Task: estimate the PBEsol result for Zr2TaNbC2N2 (space group #7) (2 + 2 superlattice).
Answer: mean distance from Nb to its 6 nearest neighbours 2.234 Å and mean distance from Ta to its 6 nearest neighbours 2.213 Å

Task: estimate the r2SCAN+D3(BJ) result for NbWS2Se2 (space group #6).
Answer: mean distance from Nb to its 6 nearest neighbours 2.515 Å

Q: What does r2SCAN give for HfTiTaNbN4 (space group P2/m) (1 + 1 superlattice)?
A: The mean distance from Nb to its 6 nearest neighbours is 2.220 Å and the mean distance from Ta to its 6 nearest neighbours is 2.224 Å.

Q: What does PBE give for TaNbAsP (space group #8) (1 + 1 superlattice)?
A: The mean distance from Nb to its 6 nearest neighbours is 2.588 Å and the mean distance from Ta to its 6 nearest neighbours is 2.589 Å.